DFT results

RPBE predicts that the (311) face of Fe2Co5Ni5 (C2/m) (slab: large) has a H adsorption energy (RPBE) of -0.42 eV, an O adsorption energy (RPBE) of -0.10 eV and a difference in energy of adsorption (H minus O) at the GGA-RPBE level of -0.31 eV.
RPBE predicts that the (111) face of Cu3Au-type Mn3Ge (remark: relaxed again into space group P4mm) has a H adsorption energy (RPBE) of -0.75 eV, a N adsorption energy (RPBE) of -1.00 eV and a difference in energy of adsorption (H minus N) at the GGA-RPBE level of 0.247 eV.